Computed values

| compound | space group | method | result |
|---|---|---|---|
| tetragonal LaSrON | P4/mmm, tetragonal | r²SCAN | ∂E_g/∂p -38.0 meV/GPa; calculated bandgap volume deformation potential α_V 4.26 eV; calculated direct-gap volume deformation potential a_V 4.21 eV; inverse volume compressibility 112 GPa |
| brownmillerite Co₂La₂O₅ | - | r2SCAN+U | ∂E_g/∂p -62.7 meV/GPa; calculated bandgap volume deformation potential α_V 7.10 eV; calculated direct-gap volume deformation potential a_V 7.10 eV; logarithmic derivative of the magnetic moment with respect to volume 0.16; inverse volume compressibility 113 GPa |
| hexagonal MoW₂Te₄Se₂ | P6̄m2, hexagonal | r2SCAN+rVV10 | ∂E_g/∂p 50.5 meV/GPa; calculated bandgap volume deformation potential α_V -1.60 eV; calculated direct-gap volume deformation potential a_V -1.60 eV; inverse volume compressibility 31.6 GPa |
| Sr4Hf3O10 | I4/mmm | r²SCAN | ∂E_g/∂p 10.4 meV/GPa; calculated bandgap volume deformation potential α_V -1.60 eV; calculated direct-gap volume deformation potential a_V -0.08 eV; inverse volume compressibility 153 GPa |
| trigonal SrPdP₂O₈ | P3̄, trigonal | r²SCAN | ∂E_g/∂p 12.9 meV/GPa; calculated bandgap volume deformation potential α_V -0.86 eV; calculated direct-gap volume deformation potential a_V -1.26 eV; inverse volume compressibility 66.6 GPa |
| monoclinic MgSeO₃·2H₂O | P2₁/c, monoclinic | r²SCAN | ∂E_g/∂p -24.8 meV/GPa; calculated bandgap volume deformation potential α_V 1.17 eV; calculated direct-gap volume deformation potential a_V 1.05 eV; inverse volume compressibility 47.0 GPa |
| tetragonal InMn₂AgTe₄ | I4̄2m, tetragonal | r2SCAN+rVV10 | ∂E_g/∂p -17.5 meV/GPa; calculated bandgap volume deformation potential α_V 0.76 eV; logarithmic derivative of the magnetic moment with respect to volume 0.22; inverse volume compressibility 43.2 GPa |
| monoclinic Mn₂Ca₃Si₄O₁₄ | C2/c, monoclinic | r2SCAN+U | ∂E_g/∂p 8.0 meV/GPa; calculated bandgap volume deformation potential α_V -0.78 eV; calculated direct-gap volume deformation potential a_V -0.65 eV; logarithmic derivative of the magnetic moment with respect to volume 0.09; inverse volume compressibility 97.0 GPa |